Simulation summary

1. trigonal ordered Cd$_{0.5}$Zn$_{0.5}$Se (11-20) [P3m1], 12.4 Å thick layer: r2SCAN average nearest-neighbor distance 2.476 Å, slab thickness between the outermost nuclei 11.10 Å, smallest interatomic separation 2.377 Å
2. Ba3GaN3, (0001) film, about 8 Å thick (on the ordered crystal's own axes), with In for the outermost Ga: PBEsol average nearest-neighbor distance 2.323 Å, vertical distance between the top and bottom atoms 6.027 Å, distance from a substituent to the closest unsubstituted atom of the slab 2.115 Å